Computed values

Compound & Space group & System & observed & Theory & Result \\
\hline
PbN3I & P21/m & - & - & DFT (PBEsol) & computed smallest direct gap 2.208 eV \\
PbNiH6 & R-3m & under biaxial strain of -1.2% in the (10-10) plane & - & hybrid DFT (HSE06) & computed smallest direct gap 3.167 eV; energy relative to the unstrained cell 0.945 meV/atom; mean in-plane stress, positive in tension -1.111 GPa \\
NiAs-type BaO & P63/mmc & -2.4% (11-20) biaxial strain, out-of-plane dimension fixed & unstrained BaO (NaCl type, Fm-3m): smallest direct gap = 3.98 eV (single crystal, 2 K, direct gap at X point) & hybrid DFT (HSE06) & computed smallest direct gap 3.817 eV; median energy of the optical transitions 9.825 eV; energy relative to the unstrained cell 14.48 meV/atom; mean in-plane stress, positive in tension -4.697 GPa \\
C20H17ClN2O4 & P1 & at 4 GPa & - & GW (G0W0@r²SCAN) & computed smallest direct gap 5.238 eV \\